DFT results

According to hybrid DFT (HSE06), Si₄GeSn₃ (space group P2) has a Debye temperature Θ_D from the average sound velocity of 359.7 K.

At the DFT-PBEsol level, InTaO4 (space group Cmmm) shows a Debye temperature Θ_D from the average sound velocity of 453.4 K.

According to DFT-PBEsol, ZnNiSb₂ (space group P-3m1) has a Debye temperature Θ_D from the average sound velocity of 278.6 K.

At the MACE-MPA-0 (machine-learned potential) level, ZnAlInTiO6 (space group R3) shows a Debye temperature Θ_D from the average sound velocity of 501.4 K.

At the DFT-PBEsol level, NbRhIr₂ (space group P4/mmm) shows a Debye temperature Θ_D from the average sound velocity of 472.9 K.

At the DFT-PBEsol level, AgZnAsSe₄ (space group I-4) shows a Debye temperature Θ_D from the average sound velocity of 219.4 K.

At the PET-OMat-S (machine-learned potential) level, In₃Al₃P₅As (space group Cm) shows a Debye temperature Θ_D from the average sound velocity of 357.1 K.

According to DFT-PBEsol, Sr4MgS5 (space group I4/mmm) has a Debye temperature Θ_D from the average sound velocity of 355.4 K.

At the DFT-PBEsol level, MgPt2In (space group I4/mmm) shows a Debye temperature Θ_D from the average sound velocity of 283.6 K.

At the DFT-PBEsol level, CdZn₅S₄Se₂ (space group P3m1) shows a Debye temperature Θ_D from the average sound velocity of 294.0 K.

At the DFT-PBEsol level, La₃Au (space group P4/mmm) shows a Debye temperature Θ_D from the average sound velocity of 159.2 K.

According to DFT (LDA), Ge₃Si₂C (space group P3m1) has a Debye temperature Θ_D from the average sound velocity of 484.1 K.

At the DFT-PBEsol level, BeCd2ZnSe4 (space group R3m) shows a Debye temperature Θ_D from the average sound velocity of 228.8 K.

At the DFT-PBEsol level, YZrN₂ (space group P4/mmm) shows a Debye temperature Θ_D from the average sound velocity of 682.6 K.

According to DFT-PBEsol, Sc₅In₃N₈ (space group Pmmm) has a Debye temperature Θ_D from the average sound velocity of 668.2 K.

At the BEEF-vdW level, BaPdH2 (space group R-3m) shows a Debye temperature Θ_D from the average sound velocity of 151.5 K.

At the DFT-PBEsol level, MgCd₄S₅ (space group I-4m2) shows a Debye temperature Θ_D from the average sound velocity of 233.4 K.

At the DFT (LDA) level, SrGe2S3 (space group P-3m1) shows a Debye temperature Θ_D from the average sound velocity of 380.0 K.

According to DFT-PBEsol, CoSnSi (space group P2₁/m) has a Debye temperature Θ_D from the average sound velocity of 337.8 K.

According to DFT-PBEsol, Ta₂NbIr (space group Ama2) has a Debye temperature Θ_D from the average sound velocity of 360.9 K.

At the LC-ωPBE+SOC level, Cs₄Cd₂SnSi (space group Amm2) shows a Debye temperature Θ_D from the average sound velocity of 109.7 K.

According to N12, chalcopyrite lithium selenogallate has a Debye temperature Θ_D from the average sound velocity of 246.7 K.

At the DFT-PBEsol level, NbRhCo2 (space group P4/mmm) shows a Debye temperature Θ_D from the average sound velocity of 539.3 K.

At the DFT-PBEsol level, GaAl2As3 (space group Immm) shows a Debye temperature Θ_D from the average sound velocity of 285.6 K.

According to HISS, Ca2PbSb2 (space group Immm) has a Debye temperature Θ_D from the average sound velocity of 215.7 K.

According to DFT (r2SCAN), Mg₂SiGe₂ (space group Cm) has a Debye temperature Θ_D from the average sound velocity of 285.9 K.

According to DFT-PBEsol, CdGa₃ (space group P4/mmm) has a Debye temperature Θ_D from the average sound velocity of 126.3 K.

At the HISS level, SrHfPt₂ (space group P4/mmm) shows a Debye temperature Θ_D from the average sound velocity of 218.0 K.

According to hybrid DFT (HSE06), SrMg₂PAs (space group P3m1) has a Debye temperature Θ_D from the average sound velocity of 400.4 K.

At the DFT-PBEsol level, CaB₂ZrO₆ (space group R-3c) shows a Debye temperature Θ_D from the average sound velocity of 522.4 K.

According to DFT-PBEsol, Sc₄AsP₂Te (space group Cmmm) has a Debye temperature Θ_D from the average sound velocity of 436.2 K.

At the PET-MAD-S 1.6+D3(BJ) (machine-learned potential) level, In₃GaN₂As₂ (space group Cm) shows a Debye temperature Θ_D from the average sound velocity of 308.5 K.